DFT results

ordered Hf$_{0.75}$Ti$_{0.25}$TaSi [Amm2]
functional: r2SCAN
density of states within about 0.4 eV of the Fermi energy: 0.501 states/eV per atom

CrN [I4/mmm], uniaxial [100] strain of -3%
functional: TASK
density of states within about 0.4 eV of the Fermi energy: 0.287 states/eV per atom
maximum site-projected spin moment: 2.762 μ_B
lab value: unstrained CrN (phase not stated): ordered moment = 2.36 μB (for Cr, 4.2 K, low-temperature distorted phase, neutron diffraction)